First-principles data

We ran DD-RSH-CAM on CsNa$_2$AgO$_2$ in #69 and found that its computed band-gap energy is 4.43 eV.
We ran DFT (PBEsol) on a neutral arsenic vacancy ($\mathrm{V_{As}}$) (5-fold site) in La$_2$Ir$_4$GaAs$_3$ in #115 (30-atom cell) and found that its DOS near E$_F$ (about ±0.4 eV) is 0.516 states/eV per atom.
We ran HISS on MgNiO3 in R-3 and found that its computed band-gap energy is 3.78 eV.
We ran HSE06 hybrid DFT on a neutral Al-on-Cu antisite (site 2 of 8) in RuCu8Al3 in P3m1 (36-atom cell) and found that its DOS near E$_F$ (about ±0.4 eV) is 0.307 states/eV per atom.
We ran M06-SX on a magnesium-on-hafnium substitution ($\mathrm{Mg_{Hf}}$) in rock-salt hafnium mononitride in #225 (1 in 27) and found that its DOS near E$_F$ (about ±0.4 eV) is 0.192 states/eV per atom.
When a zinc-on-palladium substitution ($\mathrm{Zn_{Pd}}$) in Rh$_2$Pd in #164 (1 in 9) is calculated with HSE06 hybrid DFT, the DOS near E$_F$ (about ±0.4 eV) is 0.978 states/eV per atom.
We ran r2SCAN meta-GGA on the TiCoAl$_4$ (010) surface in #38 (3.9 Å film) and found that its ⟨d$_{NN}$⟩ is 2.438 Å, its geometric slab thickness excluding atomic radii is 2.963 Å and its minimum interatomic distance is 2.354 Å.
When SnGeSi$_4$ in #119 is calculated with DFT (PBEsol), the heat of formation is 0.09 eV atom⁻¹.
When S substituting for Te in Cu2Te in C2/m (1 in 8) is calculated with r2SCAN+D3(BJ), the lattice parameter along the a axis is 7.713 Å, the lattice parameter b is 3.867 Å, the c is 7.345 Å, the ⟨d⟩ from the doped site to its 6 NNs is 2.412 Å and the relative change in mean atomic volume is -2.121 %.
We ran HSE06 hybrid DFT on W substituting for V in Ti4VGe3 in C2/c (1 in 4) and found that its substitutional energy is 0.55 eV.
We ran MACE-MPA-0 (machine-learned potential) on SrCaHgAs$_2$ in #36 and found that its G$_H$ is 24.97 GPa, its VRH Young's modulus is 63.19 GPa, its VRH Poisson's ratio is 0.265, its longitudinal sound velocity v$_l$ (polycrystalline) is 3.657 km s⁻¹, its polycrystalline shear wave velocity is 2.067 km s⁻¹ and its elastic Debye temperature θ$_D$ is 227.7 K.
We ran AK13 on a germanium-on-manganese substitution ($\mathrm{Ge_{Mn}}$) (next to 4 Co and 4 Mn) in Mn$_2$CoAl in #216 (1 in 16) and found that its total spin moment per cell is 61.01 μ_B and its maximum atom-resolved spin moment is 3.707 μ_B.